Q: What does PBEsol give for Ni substituting for Mo (site 2 of 2) in β-MgMoO4 [C2/m] (1 in 4)?
A: The ΔE_sub is 9.65 eV.

Task: estimate the r2SCAN result for Bi substituting for Mg (site 2 of 2) in Mg2Zn3SSe4 [R3m] (1 in 8).
Answer: ΔE_sub 4.32 eV

Q: What does SevenNet-0 (machine-learned potential) give for an Ir dopant on a Co site in Be4CoAl [F-43m, No. 216] (1 in every 8 substituted)?
A: The ΔE_sub is -0.92 eV.

Task: estimate the PBEsol result for Bi substituting for Se in MgCd2SSe2 [Imm2] (1 in 10).
Answer: ΔE_sub 2.93 eV